crystal & space group & system & theory & remark & result \\
\hline
zinc-blende SeZn & F$\bar{4}$3m, #216 & pair made of a substitutional In impurity at the Zn site and a Se vacancy (In$_\text{Zn}$–V$_\text{Se}$), in its lowest form at each charge & hybrid DFT (HSE06) & the pair may not be bound; not checked against measurements & transition level above valence band (+3/+1) 0.42 eV; pressure coefficient of the transition level's height above the valence band (+3/+1) -106 meV/GPa; pressure coefficient of the transition level's depth below the conduction band (+3/+1) 178 meV/GPa \\
argutite (GeO$_{2}$) & - & substitutional N impurity at the O site (N$_\text{O}$), net spin 1 μB at charge +4 and 0 μB at charge +3, in a metastable form at charge +3 & hybrid DFT (HSE06) & it has rearranged away from the named sites; the same atoms are lower as another defect; one charge is never the lowest (negative U); from an extrapolated curve; such barriers missed their lab check, and real ones can be far lower & classical capture barrier from the configuration-coordinate curves (electron capture at charge +4) 0.28 eV \\
amorphous indium zinc oxide with an atomic In:Zn ratio of 1:3 & - & In atom (bonded to 5 O at 2.09 to 2.20 Å), defect-free, quenched sample 7 & r²SCAN with semicore states & such values missed their lab check, which had only other elements; a learned potential made the glass & quadrupole coupling C_Q of ¹¹⁵In -144 MHz \\
α-cristobalite SiO$_{2}$(101) surface with 4.9 single silanol groups per nm² & - & O atom (in C10H10O3Y; bonded to O and C; one of 2 alike) of the adsorbed product of the step O-Y(C5H5)2* + O3 → O-Y(C5H5)(C5H5O3)* (earlier: YCp3 binds at O-H and loses Cp as CpH), coverage 0.61 per nm² & r²SCAN ΔSCF on r²SCAN+rVV10 geometries & its lab check passed, but had no case like this; the product may have lower forms; less sure, as electrons probably drifted into a level that the hole pulls down & core-level O 1s binding energy (from the vacuum level of the adsorbate-free surface, calibrated to one measured line) 538.80 eV; core-level O 1s binding-energy shift (relative to the substrate's own line) 0.83 eV; final-state (screening) part of the O 1s shift (relative to the substrate's own line) -0.63 eV \\
HfN & Fm-3m & dissolved Nb, rich limits set by the pure elements or spontaneous vacancies, ignoring other compounds & PBEsol on r²SCAN geometries & the same calculation in r2SCAN missed its lab check & equilibrium activation energy of diffusion by Hf vacancies, from its most stable site (Hf-rich) 6.61 eV; equilibrium activation energy of diffusion by Hf vacancies, from its most stable site (N-rich) 4.71 eV \\
Co on Ti sites of the (113) twin boundary in the C54 polymorph of TiSi$_{2}$ & - & 2.79 solute atoms per nm², with a the shortest axis and c the longest & LAK + Landauer transport & the same calculation in r2SCAN missed its lab check on pure metals' clean boundaries; the solute changed the boundary's structure; may not be converged & specific resistance added to the clean boundary's 0.23 fΩ m²; specific resistance 1.89 fΩ m²; mean electron reflection probability 53.4 %; Landauer conductance per area 0.2817 ×10¹⁵ S/m² \\
Si$_{2}$Cl$_{6}$ on Mo$_{3}$Si(110) with Si termination and an O precoverage of 14.8 per nm² & - & 1.35 nm² cell & rev-vdW-DF2 & this method missed its lab check on clean surfaces; the surface itself rearranges; the layer rearranges into a lower form than its reference; the layer has a lower arrangement that the search missed; it binds differently on the clean surface & change in adsorption energy from the clean surface (positive if weaker) 0.27 eV \\
2H-AlN & - & substitutional Ir impurity at the Al site (Ir$_\text{Al}$), charge -1, spin 3/2, about C3v symmetry, nucleus: Al with 4 N at 1.84 to 1.91 Å, 3.01 Å from the atom with the most spin, mean of 3 alike & PBEsol on HSE06 geometries & - & quadrupole coupling eQVzz/h of ²⁷Al -4.43 MHz; net spin on the atom (in its Voronoi cell) 0.016 electrons \\
amorphous Si$_{3}$N$_{4}$ with 4.3 NH$_{2}$/nm² and 4.3 NH/nm² & - & band of the rock of NH2 bonded to Si (4 modes per cell) at the reacting site after the step N-H* + SiMe3(NMe2) → N-SiMe3* + HNMe2, 1.2 nm² cell & DFT (PBEsol) & not checked against measurements; one small patch, and a learned potential made the glass; the product may have lower forms & infrared intensity (per cell, field normal to the surface) 1.8 km/mol \\
Si$_{2}$Zr & Cmcm, #63 & cleavage along the (100) plane, C49 structure, axes c < a < b, a cut that shares one atomic plane's atoms between the two sides, with 1 Zr and 1 Si per cell outermost on one side and 1 Zr and 3 Si per cell on the other & DFT (r2SCAN) & r2SCAN probably overstates the clean faces' magnetism; this cut was chosen for its relaxed work, and a flat one may break fewer bonds & rigid separation energy (at a rigid opening of 0.15 Å) 0.106 J/m²; rigid separation energy (at a rigid opening of 0.3 Å) 0.361 J/m²; rigid separation energy (at a rigid opening of 0.45 Å) 0.703 J/m²; rigid separation energy (at a rigid opening of 0.6 Å) 1.081 J/m²; rigid separation energy (at a rigid opening of 0.8 Å) 1.584 J/m²; rigid separation energy (at a rigid opening of 1.05 Å) 2.152 J/m² \\
aqueous oxidation of the Si-Sb bond of SiH2(OH)-SbH2 (a cluster model of antimony-doped silicon) by H2SO5 & - & 3 further explicit waters, etchant at 1 mol/L, its parts already together, an alternative to the lowest path found, multistep oxidation & LC-ωPBE-D3(BJ)/SMD//B3LYP-D4 & this method missed its lab check & Gibbs energy barrier at 25 °C (largest rise from the reactants or any minimum reached first) 90.5 kJ/mol \\
monoclinic Ga$_{2}$O$_{3}$ & - & pair made of a substitutional Ca impurity at the Ga site and a Ga vacancy (Ca$_\text{Ga}$–V$_\text{Ga}$), on the Ga site with 4 O neighbours at a mean 1.84 Å and the Ga site with 6 O neighbours at a mean 2.00 Å, net spin 1 μB at charge -1 and 0 μB at charge -2 & DFT (r2SCAN) & one charge is never the lowest (negative U); the host also self-traps holes; such energies were too low in their lab check & vertical emission energy if radiative (hole capture at charge -2) 0.53 eV \\
amorphous Ga-Zn oxide (Ga:Zn = 1:1) & - & O atom (bonded to 3 Ga; 2.84 Å from the defect) at interstitial H (charge -1; as a hydroxyl; nearest metals Zn at 2.4 Å, Ga at 2.5 Å, Ga at 2.6 Å, Zn at 2.6 Å and Ga at 2.9 Å) & LAK on r²SCAN geometries & such values missed their lab check; a learned potential made the glass; metals trap two of the electrons & quadrupole coupling C_Q of ¹⁷O 5.64 MHz \\
a-InGaZnO (In:Ga:Zn = 3:1:1) & - & interstitial H (charge 0; as H on metal; nearest metals Zn at 1.7 Å, In at 1.9 Å, In at 3.4 Å, In at 3.5 Å and Zn at 3.6 Å) & hybrid DFT (HSE06) & not checked against measurements; a learned potential made the glass; the structure isn't a minimum in HSE06 & energy relative to the mean of the two neighbouring charge states (positive if this form is never stable, counting only the hydride at -1) 2.53 eV \\
amorphous indium zinc oxide with an atomic In:Zn ratio of 2:1 & - & O atom (bonded to 3 In and 1 Zn; 3.91 Å from the defect) at an O vacancy (charge +2; the missing O was bonded to 1 In and 3 Zn; nearest metals Zn at 1.9 Å, Zn at 2.3 Å, Zn at 2.4 Å, In at 2.5 Å and In at 3.3 Å) & LAK on r²SCAN geometries & such values missed their lab check; a learned potential made the glass & quadrupole coupling C_Q of ¹⁷O -2.06 MHz \\
a single W adatom on Cu(111) with Mg in a quarter of its top layer & - & - & DFT (PBEsol) & not checked against measurements; functionals disagree on its spin; the added element's arrangement is assumed & hopping diffusion barrier in the easiest direction 0.945 eV; barrier for exchange with a surface atom 0.752 eV \\
amorphous Ti$_{54}$W$_{36}$N$_{10}$ (a-Ti$_{54}$W$_{36}$N$_{10}$) & - & melt-quenched, atoms at rest & r²SCAN + Kubo-Greenwood on PBEsol geometries & this method missed its lab check on glasses; a learned potential made the glass & residual resistivity 157 μΩ cm \\
HCOOH* → HCOO* + H* on Rh(211) precovered with 5.6 Cl/nm² & - & 1.07 nm² cell & r²SCAN+rVV10//rev-vdW-DF2 & the same calculation in rev-vdW-DF2 missed its lab check on clean surfaces' barriers; the slab's lower magnetic state isn't used & activation barrier from the adsorbed reactant 0.53 eV; reverse activation barrier from the separately adsorbed products 0.87 eV; energy of the transition state less that on the clean surface, both relative to the gas 0.65 eV \\
initially bare tetragonal SrTiO3(001), SrO-ended, after replacing 14.9 O per nm² by S & - & reaction O(surface) + 1/2 S2(g) → S(surface) + 1/2 O2(g), 1.21 nm² cell & rev-vdW-DF2//r²SCAN+rVV10 & not checked against measurements; a rebuilt layer, which a real surface needn't reach; the slab may be too thin & mean reaction energy (from zero up to this coverage) 2.00 eV \\
amorphous W$_{60}$B$_{15}$N$_{25}$ (a-W$_{60}$B$_{15}$N$_{25}$) & - & melt-quenched & LDA on PBEsol geometries & some light atoms bonded to each other; a learned potential made the glass & density of states at the Fermi level 0.46 states/(eV atom) \\
GaN(0001), with three Cl for every four top Ga atoms & - & one impact of a neutral 25 eV Ar atom, incident along the normal, aimed at a point 0.1 Å from the middle of the widest gap between the top atoms, on a line that passes 0.89 Å from Ga 0.1 Å below the top and 0.96 Å from N 0.7 Å below the top, slab at 0 K, depths below the host's highest atom, negative above it & r²SCAN molecular dynamics & one trajectory, not a mean & gain in potential energy (at 1.2 fs) -0.03 eV; gain in potential energy (at 7.1 fs) 0.10 eV; gain in potential energy (at 13 fs) 0.83 eV; gain in potential energy (at 19.1 fs) 2.83 eV; gain in potential energy (at 25.6 fs) 5.16 eV; gain in potential energy (at 32.5 fs) 6.46 eV \\
hydroxylated (111) surface of bixbyite Y$_{2}$O$_{3}$ with a bridging OH density of 3.1 nm⁻² & - & gain peak (mostly the antisymmetric deformation of CH3 bonded to Si; the lower in wavenumber of 2 such) in the infrared difference spectrum (after less before, reacting groups only, field normal to the surface, 20 cm-1 line width) of the step O-H* + SiMe3(NMe2) → O-SiMe3* + HNMe2, 1.9 nm² cell & r²SCAN+rVV10 & such values missed their lab check in r2SCAN+rVV10; the product may have lower forms & harmonic wavenumber 1447 cm-1 \\
bixbyite In$_{2}$O$_{3}$ & Ia$\bar{3}$, #206 & substitutional Os impurity at the In site (Os$_\text{In}$), charge +2, spin 3/2, on the In site with 6 O at a mean 2.18 Å, about S6 symmetry, nucleus: O with 4 In at 2.10 to 2.26 Å, 4.05 Å from the atom with the most spin, mean of 6 alike & r²SCAN on HSE06 geometries & - & quadrupole coupling eQVzz/h of ¹⁷O -1.35 MHz; net spin on the atom (in its Voronoi cell) 0.021 electrons \\
zinc-blende GaAs & F-43m & Ga on As's site next to interstitial H, charge -1, Cs symmetry, local vibrational mode: the highest of 3, an asymmetric Ga-H-Ga stretch & PBEsol at r²SCAN's lattice & the cell may be too small; rough, as the stretch pulls hard on its neighbours & harmonic wavenumber (64-site cell, one k-point) 1633 cm-1 \\
m-HfO$_{2}$ & - & pair made of a substitutional Lu impurity at the Hf site and Cu in an interstitial position (Lu$_\text{Hf}$–Cu$_\text{i}$), charge +1, spin 1/2, about C1 symmetry, nucleus: O with 1 Cu at 1.92 Å and 3 Hf at 2.14 to 2.21 Å, 1.92 Å from the atom with the most spin & hybrid DFT (HSE06) & - & isotropic ¹⁷O hyperfine coupling a -40.5 MHz; axial ¹⁷O hyperfine coupling b (A∥ = a + 2b) -16.3 MHz; quadrupole coupling eQVzz/h of ¹⁷O -3.19 MHz; field-gradient asymmetry η 0.89; net spin on the atom (in its Voronoi cell) 0.090 electrons; net s spin on the atom (in its PAW sphere) 0.005 electrons \\
diffusion of the interstitial N in bulk IrAl & - & - & DFT (PBEsol) & the same calculation in r2SCAN missed its lab check & migration barrier 0.49 eV \\
amorphous indium zinc oxide with an atomic In:Zn ratio of 1:5 & - & O atom (bonded to 4 Zn; 3.88 Å from the defect) at interstitial H (charge -1; as a hydroxyl; nearest metals Zn at 2.4 Å, Zn at 2.4 Å, In at 2.6 Å, Zn at 2.7 Å and In at 2.9 Å) & LAK on r²SCAN geometries & such values missed their lab check; a learned potential made the glass; it may ionize in a larger cell; metals trap two of the electrons, and in HSE06 such forms are almost never as stable as charge +1 & quadrupole coupling C_Q of ¹⁷O 2.01 MHz \\
O vacancy in the interfacial region between Al$_{2}$O$_{3}$ and the As-terminated GaAs(001) substrate & - & 2.5 Å into the amorphous Al2O3 from interface 1, the upper As-terminated (001) face of GaAs against Al2O3, total charge +1, reaction: H in the O vacancy → the vacancy + H on a nearby anion & DFT (r2SCAN) & one path at one site in one model; the products have a lower arrangement; only H's modes are counted; not checked against measurements & zero-point correction to the forward barrier (with hydrogen) -0.054 eV; zero-point correction to the forward barrier (with deuterium) -0.038 eV; zero-point correction to the reverse barrier (with hydrogen) -0.134 eV; zero-point correction to the reverse barrier (with deuterium) -0.095 eV; zero-point correction to the reaction energy (with hydrogen) 0.080 eV; zero-point correction to the reaction energy (with deuterium) 0.056 eV \\
the gas-phase oxidative addition Rh(EtCp)(CO) + CH4 → RhH(EtCp)(CH3)(CO) & - & - & PBE0-D3(BJ)//ωB97X-D3(BJ) & the same calculation in ωB97M-V missed its lab check on transition metals' reaction enthalpies & reaction enthalpy at 298 K -72.5 kJ/mol \\
rutile O$_{2}$Ti & - & substitutional Hg impurity at the Ti site (Hg$_\text{Ti}$), net spin 1 μB at charge -1 and 0 μB at charge -2 & HISS + one-dimensional multiphonon theory with HSE06 coupling & one charge is never the lowest (negative U); depends on the cell's size; the host also self-traps holes; from an extrapolated curve; other routes probably dominate; such values missed their lab check badly, and real capture can be far faster & direct multiphonon capture cross-section at 300 K (hole capture at charge -2) 6.6e-18 cm² \\
Al$_{3}$N$_{4}$Y & Cm, #8 & substitutional Ba impurity at the Al site (Ba$_\text{Al}$), an ordered alloy, on the 2a site with 4 N neighbours at a mean 1.96 Å & hybrid DFT (HSE06) & the carriers may be the host's own; a charge may not be stable; the host's gap may be too narrow; not checked against measurements & transition level above valence band (+1/0) 0.37 eV; transition level below conduction band (+1/0) 3.36 eV \\
W & Im$\bar{3}$m, #229 & ordered alloy formed by replacing 1 out of every 16 W atoms with Rh, neutral W15Rh cell of symmetry Pm-3m, in tension along [100], other stresses relaxed & RPBE & - & true tensile stress (at 15% tensile strain) 21.1 GPa \\